Simulation summary

- a free-standing (011) film of 8 cation layers cut from polar orthorhombic (Pca21) Hf0.5Zr0.5O2, polar axis c, Hf and Zr in alternate planes, with 2 × (OH⁻ added on the positive face and H⁺ added on the negative face) per 37 Å² cell: r²SCAN+rVV10 (remark: not checked against measurements; includes the effect of the field from its faces' net charge; the bare film is only metastable; it may have no barrier to the lower form; only metastable) energy change from the bare film (per pair of charges put on the faces, taking up H2O, negative if favorable) -1.962 eV
- free-standing (001) slab of polar orthorhombic (Pca21) HfO<sub>2</sub> with 3 cation layers, polar axis c, with 2 H2O taken up on each face and 1 × (H⁺ taken off on the positive face and H⁺ added on the negative face) per 26 Å² cell: PBEsol on r²SCAN+rVV10 geometries (remark: not checked against measurements; the bare film is only metastable) energy change from the bare film (per cell, taking up H2O, negative if favorable) -8.487 eV
- freestanding (001)-oriented tetragonal ZrO<sub>2</sub> (P42/nmc) thin film with a thickness of 6 cation layers, indexed on a 3.6 × 3.6 × 5.2 Å cell, with 1 NH3 taken up on each face per 26 Å² cell: PBEsol on r²SCAN+rVV10 geometries (remark: not checked against measurements; the film left that phase as it relaxed, and what it became depends on the search; the bare film is only metastable) energy change from the bare film (per NH3 taken up, negative if favorable) -1.370 eV